Calculated properties

We ran r2SCAN+D3(BJ) on monoclinic InAl5Se5S (No. 8) and found that its V/N is 25.0 Å^3/atom.

We ran MACE-MPA-0+D3(BJ) (machine-learned potential) on tetragonal MgSnN2 (No. 122) and found that its V/N is 14.1 Å^3/atom.

When a (110) slab of monoclinic Pb3Se2Te (No. 10) (11.4 Å thick film) is calculated with HSE06 hybrid DFT, the ionisation energy is 4.97 eV.

When selenium substituting for sulfur (Se_S) in trigonal Zr2S (No. 164) (on 1 of 9 sublattice sites) is calculated with MACE-MPA-0 (machine-learned potential), the ΔE_sub is 0.85 eV.